Simulation summary

## Ga2TeS (P63mc), +2.4% biaxial strain in the (0001) plane
HSE06+D3 results
out-of-plane strain ε_⊥ for the (0001) orientation: -1.074 %

## BSe (R-3m, rhombohedral), -1% biaxial strain in the (0001) plane
r²SCAN+D3(BJ) results
out-of-plane strain ε_⊥ for the (0001) orientation: 0.347 %

## BeCd2ZnTe4 (R3m), +3% biaxial strain in the (0001) plane
HSE06 results
out-of-plane strain ε_⊥ for the (0001) orientation: -1.830 %

## Al3AsSb2 (P3m1, trigonal), -1.6% biaxial strain in the (0001) plane
r2SCAN results
out-of-plane strain ε_⊥ for the (0001) orientation: 0.822 %